Calculated properties

With PET-OMat-S (machine-learned potential), we obtain for Cu2O (Pn-3m) (+1% uniaxial strain along [001]) an E(ε) − E(0) of -0.103 meV atom⁻¹ and a uniaxial tensile stress (negative in compression) of -0.230 GPa.

Calculations on rock-salt NaBr (Fm-3m) (-1.5% biaxial strain in the (110) plane) with PET-MAD-S 1.6 (machine-learned potential) yield an E(ε) − E(0) of 1.691 meV atom⁻¹ and an average of the two in-plane principal stresses (tension taken as positive) of -0.692 GPa.

Calculations on lithium (Im-3m) (+0.8% (001) biaxial strain) with PET-OMAD-S (machine-learned potential) yield an E(ε) − E(0) of 0.008 meV atom⁻¹ and an average of the two in-plane principal stresses (tension taken as positive) of 0.020 GPa.

With DFT (LDA), we obtain for lithium barium fluoride (Pm-3m) (+3% [001] uniaxial strain, lateral dimensions fixed) an E(ε) − E(0) of 5.416 meV atom⁻¹ and a uniaxial tensile stress (negative in compression) of 4.643 GPa.

Calculations on brucite-type CdH2O2 (under biaxial strain of +2% in the (0001) plane, other dimensions fixed) with PET-OMAD-S+D3(BJ) (machine-learned potential) yield an E(ε) − E(0) of 3.928 meV atom⁻¹ and an average of the two in-plane principal stresses (tension taken as positive) of 3.186 GPa.

Calculations on 2H-tin disulfide (+0.5% (0001) biaxial strain) with r²SCAN+D3(BJ) yield an E(ε) − E(0) of 0.462 meV atom⁻¹ and an average of the two in-plane principal stresses (tension taken as positive) of 0.803 GPa.

With DFT (LDA), we obtain for AuGeLa (P6_3mc) (-0.75% (0001) biaxial strain) an E(ε) − E(0) of 1.263 meV atom⁻¹ and an average of the two in-plane principal stresses (tension taken as positive) of -1.272 GPa.

Calculations on HAlO2 (Pmn21) (-1.5% biaxial strain in the (001) plane) with MACE-MPA-0 (machine-learned potential) yield an E(ε) − E(0) of 4.032 meV atom⁻¹ and an average of the two in-plane principal stresses (tension taken as positive) of -6.066 GPa.

With PBE+D3(BJ), we obtain for AlB3N4 (P-4m2) (-2.25% (100) biaxial strain) an E(ε) − E(0) of 19.44 meV atom⁻¹ and an average of the two in-plane principal stresses (tension taken as positive) of -20.47 GPa.

With PET-OMAD-S (machine-learned potential), we obtain for lithium cyanamide (I4/mmm) (+2% [001] uniaxial strain, lateral dimensions fixed) an E(ε) − E(0) of 2.007 meV atom⁻¹ and a uniaxial tensile stress (negative in compression) of 2.728 GPa.

With DFT-PBEsol, we obtain for zinc-blende GaSb (F-43m) (+2% biaxial strain in the (110) plane, other dimensions held) an E(ε) − E(0) of 7.928 meV atom⁻¹ and an average of the two in-plane principal stresses (tension taken as positive) of 2.298 GPa.

Calculations on blue gold (AuIn2) (+2% (111) biaxial strain) with DFT-r2SCAN (remark: doubtful) yield an E(ε) − E(0) of 5.118 meV atom⁻¹.

With DFT-r2SCAN, we obtain for C2SiTi (P3m1) (under uniaxial strain of -1% in the [1-100] direction) an E(ε) − E(0) of 1.062 meV atom⁻¹ and a uniaxial tensile stress (negative in compression) of -2.823 GPa.

Calculations on ordered Mg0.5Zn0.5O (P4/mmm) (+1.2% (001) biaxial strain) with rigid-ion Morse (force field) yield an E(ε) − E(0) of 2.634 meV atom⁻¹ and an average of the two in-plane principal stresses (tension taken as positive) of 3.665 GPa.

Calculations on altaite (lead telluride) (under biaxial strain of +1.5% in the (001) plane, other dimensions fixed) with PET-OMat-S (machine-learned potential) yield an E(ε) − E(0) of 4.875 meV atom⁻¹ and an average of the two in-plane principal stresses (tension taken as positive) of 1.408 GPa.

With DFT-PBE, we obtain for rhombohedral germanium telluride (under uniaxial strain of -2% in the [1-100] direction) an E(ε) − E(0) of 2.337 meV atom⁻¹ and a uniaxial tensile stress (negative in compression) of -1.250 GPa.

With Tersoff (force field), we obtain for zinc-blende silicon carbide (under uniaxial strain of -1% in the [001] direction) an E(ε) − E(0) of 0.985 meV atom⁻¹ and a uniaxial tensile stress (negative in compression) of -3.031 GPa.

With DFT-PBE, we obtain for zinc silicon nitride (R3m) (+4.5% (11-20) biaxial strain) an E(ε) − E(0) of 42.23 meV atom⁻¹ and an average of the two in-plane principal stresses (tension taken as positive) of 12.31 GPa.

With PET-OMat-S (machine-learned potential), we obtain for silver (Fm-3m) (under biaxial strain of -3% in the (001) plane, other dimensions fixed) an E(ε) − E(0) of 19.40 meV atom⁻¹ and an average of the two in-plane principal stresses (tension taken as positive) of -6.438 GPa.

Calculations on BrKO3 (R3m) (+1.2% (0001) biaxial strain) with DFT-r2SCAN yield an E(ε) − E(0) of 0.631 meV atom⁻¹ and an average of the two in-plane principal stresses (tension taken as positive) of 0.558 GPa.

Calculations on Li2PdO2 (Immm) (-2.25% uniaxial strain along [010], other dimensions held) with LAK yield an E(ε) − E(0) of 3.056 meV atom⁻¹ and a uniaxial tensile stress (negative in compression) of -3.159 GPa.

Calculations on bcc molybdenum (under +4.5% shear between [110] and [001]) with PET-OMAD-S (machine-learned potential) yield an E(ε) − E(0) of 7.500 meV atom⁻¹ and a shear stress component of 3.503 GPa.

With DFT-r2SCAN, we obtain for Li2CaGeO4 (I-42m) (+1.5% biaxial strain in the (001) plane) an E(ε) − E(0) of 2.130 meV atom⁻¹ and an average of the two in-plane principal stresses (tension taken as positive) of 2.756 GPa.

With MACE-MPA-0 (machine-learned potential), we obtain for beta′-CuZn (under biaxial strain of +2% in the (111) plane, other dimensions fixed) an E(ε) − E(0) of 8.445 meV atom⁻¹ and an average of the two in-plane principal stresses (tension taken as positive) of 4.930 GPa.

Calculations on Li2O (Fm-3m) (+0.75% shear strain between [001] and [110]) with DFT-PBEsol yield an E(ε) − E(0) of 0.083 meV atom⁻¹ and a shear stress component of 0.440 GPa.

With PET-OMAD-S (machine-learned potential), we obtain for ZnO (F-43m) (+1.5% biaxial strain in the (111) plane) an E(ε) − E(0) of 3.902 meV atom⁻¹ and an average of the two in-plane principal stresses (tension taken as positive) of 3.474 GPa.

With PBE+D3(BJ), we obtain for B1 cadmium oxide (-0.75% (111) biaxial strain) an E(ε) − E(0) of 0.873 meV atom⁻¹ and an average of the two in-plane principal stresses (tension taken as positive) of -1.432 GPa.

Calculations on ordered In0.5Ga0.5N (P-4m2) (under uniaxial strain of -2.4% in the [001] direction) with SevenNet-0 (machine-learned potential) yield an E(ε) − E(0) of 2.723 meV atom⁻¹ and a uniaxial tensile stress (negative in compression) of -2.500 GPa.

Calculations on CsCl-type rhodium aluminide (-1.5% [111] uniaxial strain, lateral dimensions fixed) with PET-OMAD-S (machine-learned potential) yield an E(ε) − E(0) of 3.304 meV atom⁻¹ and a uniaxial tensile stress (negative in compression) of -5.517 GPa.

With CHGNet 0.3.0 (machine-learned potential), we obtain for CsCl-type AuZn (+0.8% (001) biaxial strain) an E(ε) − E(0) of 0.013 meV atom⁻¹ and an average of the two in-plane principal stresses (tension taken as positive) of 0.043 GPa.

With DFT-PBE, we obtain for AlBN2 (R3m) (-2% (11-20) biaxial strain) an E(ε) − E(0) of 12.39 meV atom⁻¹ and an average of the two in-plane principal stresses (tension taken as positive) of -11.59 GPa.

Calculations on indium (I4/mmm) (+0.5% (110) biaxial strain) with DFT-PBE (remark: doubtful) yield an E(ε) − E(0) of 0.329 meV atom⁻¹.